{"formula": "AlInSSe2", "sg": "Cc", "xc": "DFT-PBEsol", "hole effective mass mh* harmonically averaged over directions [m_e]": 0.605, "G_Hill [GPa]": 16.08, "Hill-averaged Young's modulus [GPa]": 39.70, "highest Γ-point phonon frequency of the simulation cell [cm⁻¹]": 481.4, "ΔE_mix vs. Cc Al2SSe2 and Cc In2SSe2 [meV atom⁻¹]": 4.002, "Hill-averaged Poisson ratio": 0.234}
{"formula": "ordered K2S0.5Te0.5", "sg": "R-3m", "xc": "DFT-PBEsol", "remark": "doubtful: two programs disagree under PBEsol", "hole effective mass mh* harmonically averaged over directions [m_e]": 1.936}
{"formula": "Cs2RbIrO6", "sg": "Fm-3m", "xc": "TASK", "remark": "doubtful", "hole effective mass mh* harmonically averaged over directions [m_e]": 8.143}
{"formula": "Ga2GeSe", "sg": "I-42d", "xc": "MS-PBEl", "hole effective mass mh* harmonically averaged over directions [m_e]": 0.085}
{"formula": "AgSbF6", "sg": "R-3", "xc": "DFT-PBEsol", "remark": "doubtful", "hole effective mass mh* harmonically averaged over directions [m_e]": 4.310}
{"formula": "Zn7SeS5Te", "sg": "Cm", "xc": "DFT-PBEsol", "hole effective mass mh* harmonically averaged over directions [m_e]": 0.352, "G_Hill [GPa]": 31.91, "Hill-averaged Young's modulus [GPa]": 83.26, "highest Γ-point phonon frequency of the simulation cell [cm⁻¹]": 329.4, "ΔE_mix vs. Imm2 Zn7Se6Te and Imm2 Zn7S6Te [meV atom⁻¹]": 1.925, "Hill-averaged Poisson ratio": 0.305}
{"formula": "RbAu2PSe4", "sg": "I222", "xc": "r2SCAN-L", "hole effective mass mh* harmonically averaged over directions [m_e]": 0.666}
{"formula": "Rb2HfF4Cl2", "sg": "C2/m", "xc": "hybrid DFT (HSE06)", "remark": "doubtful", "hole effective mass mh* harmonically averaged over directions [m_e]": 7.714}
{"formula": "Tl2ZrCl4I2", "sg": "C2/m", "xc": "DFT (r2SCAN)", "hole effective mass mh* harmonically averaged over directions [m_e]": 0.806, "highest Γ-point phonon frequency of the simulation cell [cm⁻¹]": 305.5}
{"formula": "CaAgSeI", "sg": "R-3m", "xc": "DFT (LDA)", "hole effective mass mh* harmonically averaged over directions [m_e]": 0.759}
{"formula": "Ag3SO4F", "sg": "P-43m", "xc": "PBEsol+D3", "hole effective mass mh* harmonically averaged over directions [m_e]": 1.346}
{"formula": "KLiBe2Sb2", "sg": "P-3m1", "xc": "MS0", "hole effective mass mh* harmonically averaged over directions [m_e]": 0.310}